Simulation summary

## YWO4 (Cmmm)
r2SCAN+U results
stiffness coefficient c11: 416 GPa
stiffness coefficient c12: 37.5 GPa
stiffness coefficient c13: 177 GPa
stiffness coefficient c22: 331 GPa
stiffness coefficient c23: 104 GPa
stiffness coefficient c33: 416 GPa